BaFeBP$_2$O$_9$ (P$\bar{1}$, triclinic) | r²SCAN+U | Pugh's ratio B/G: 2.04 | longitudinal sound velocity: 6.20 km s⁻¹ | transverse sound velocity: 3.38 km s⁻¹ | mean acoustic wave velocity: 3.77 km s⁻¹ | Debye temperature θ$_D$: 486 K | amorphous limit of the lattice thermal conductivity: 1.4 W/m-K
Bi$_4$MnSe$_7$ (C2/m, monoclinic) | r²SCAN+rVV10 | elastic constant C$_{11}$: 64.7 GPa | elastic constant C$_{12}$: 29.6 GPa | elastic constant C$_{13}$: 24.3 GPa | elastic constant C$_{22}$: 87.4 GPa | elastic constant C$_{23}$: 20.1 GPa | elastic constant C$_{33}$: 64.3 GPa
NbMnRuIr (F$\bar{4}$3m, cubic) | r²SCAN with spin–orbit coupling | μ$_{orb}$ of Nb (spins ∥ a): 0.005 Bohr magnetons | μ$_{orb}$ of Mn (spins ∥ a): 0.021 Bohr magnetons | μ$_{orb}$ of Ru (spins ∥ a): 0.015 Bohr magnetons | μ$_{orb}$ of Ir (spins ∥ a): 0.030 Bohr magnetons
La4PTe2Se (P2/m) | r²SCAN+rVV10 | elastic constant C$_{46}$: 24.2 GPa